Simulation summary

Task: estimate the rigid-ion Morse (force field) result for rhombohedral barium titanium oxide (R3m) (biaxially strained by +2% in the (10-10) plane) (remark: doubtful).
Answer: total energy per atom referenced to zero strain 9.555 meV/atom and mean in-plane normal stress in the tension-positive convention 5.791 GPa

Q: What does r²SCAN give for chalcopyrite copper aluminium diselenide (under uniaxial strain of +0.75% in the [110] direction)?
A: The total energy per atom referenced to zero strain is 0.323 meV/atom and the σ_uniaxial (tensile > 0) is 0.631 GPa.